formula, method, remark, lg(k∞/s⁻¹) at T = 200 °C, lg(k∞/s⁻¹) at T = 300 °C, lg(k∞/s⁻¹) at T = 400 °C
gas-phase reaction As(NHMe)3 → AsH(NHMe)2 + HN=CH2, transition-state theory on ωB97M(2)//PBE0-D3(BJ), not checked against measurements, -12.1, -7.7, -4.6
the gas-phase reaction SeH(iPr) → SeH2 + propene, transition-state theory on ωB97M-V//PBE0-D3(BJ), not checked against measurements, -14.2, -9.3, -5.9
gas-phase reaction Mg(OtBu)2 → Mg(OH)(OtBu) + Me2C=CH2, transition-state theory on r2SCAN-D4//PBE0-D3(BJ), not checked against measurements, -13.1, -8.2, -4.8
gas-phase reaction SiH3(SH) → SiH2 + H2S, transition-state theory on r2SCAN-D4//PBE0-D3(BJ), not checked against measurements; the saddle lies below the separated products, -15.4, -9.7, -5.8
gas-phase reaction PH2(NHtBu) → PH2(NH2) + Me2C=CH2, transition-state theory on PBE0-D3(BJ), not checked against measurements, -17.2, -11.7, -7.9
gas-phase reaction SiF3(OEt) → SiHF3 + MeCHO, transition-state theory on ωB97M(2)//PBE0-D3(BJ), not checked against measurements, -21.5, -15.4, -11.1
gas-phase reaction Y(OEt)3 → YH(OEt)2 + MeCHO, transition-state theory on r2SCAN-D4//PBE0-D3(BJ), not checked against measurements; the saddle lies below the separated products, -8.2, -3.4, 0.0
gas-phase reaction GaH2(nPr) → GaH3 + propene, transition-state theory on PBE0-D3(BJ), not checked against measurements, -0.8, 1.5, 3.2
the gas-phase reaction ZrCp2(OtBu)2 → ZrCp2(OH)(OtBu) + Me2C=CH2, transition-state theory on r2SCAN-D4//PBE0-D3(BJ), not checked against measurements, -12.1, -7.6, -4.5
gas-phase reaction GeH3(NEtMe) → GeH4 + MeN=CHMe, transition-state theory on CCSD(T)//PBE0-D3(BJ), not checked against measurements, -21.6, -15.4, -11.1
gas-phase reaction GeH3(NHMe) → GeH2 + MeNH2, transition-state theory on ωB97M-V//PBE0-D3(BJ), not checked against measurements, -12.2, -7.7, -4.6
gas-phase reaction InH2(NiPr2) → InH + HNiPr2, transition-state theory on CCSD(T)//PBE0-D3(BJ), not checked against measurements, -7.9, -4.2, -1.6
gas-phase reaction SiH2(NHtBu)2 → Si(NHtBu)2 + H2, transition-state theory on PBE0-D3(BJ), not checked against measurements, -17.8, -12.4, -8.5
the gas-phase reaction Zr(NEt2)4 → ZrH(NEt2)3 + EtN=CHMe, transition-state theory on PBE0-D3(BJ), not checked against measurements; the saddle lies below the separated products, -6.0, -2.6, -0.3
the gas-phase reaction B(tBu)Cl2 → BHCl2 + Me2C=CH2, transition-state theory on PBE0-D3(BJ), not checked against measurements, -5.4, -2.3, -0.1
gas-phase reaction Sn(OtBu)4 → Sn(OH)(OtBu)3 + Me2C=CH2, transition-state theory on r2SCAN-D4//PBE0-D3(BJ), not checked against measurements, -9.0, -4.9, -1.9